Calculated properties

Task: estimate the harmonic transition-state theory on rev-vdW-DF2 result for the reaction cyclo[C(CHCH3)CHCHCHCH]* + O* → cyclo[C(CHCH2)CHCHCHCH]* + OH* on Ru(10-11) (remark: this method missed its lab check on barriers).
Answer: log10 of the forward rate constant in s⁻¹ (200 °C, per site at unit coverages) 1.1, log10 of the forward rate constant in s⁻¹ (300 °C, per site at unit coverages) 3.1, log10 of the forward rate constant in s⁻¹ (400 °C, per site at unit coverages) 4.6 and log10 of the backward rate constant in s⁻¹ (300 °C, per site at unit coverages) 4.3

Task: estimate the harmonic transition-state theory on optB88-vdW//rev-vdW-DF2 result for SiCl2CH3* dissociation to SiClCH3* + Cl* at the (110) surface of molybdenum (remark: the same calculation in rev-vdW-DF2 missed its lab check on barriers; further bonds break past the saddle).
Answer: log10 of the forward rate constant in s⁻¹ (200 °C) 13.0, log10 of the forward rate constant in s⁻¹ (300 °C) 12.9, log10 of the forward rate constant in s⁻¹ (400 °C) 12.9 and log10 of the backward rate constant in s⁻¹ (300 °C, per site at unit coverages) 9.2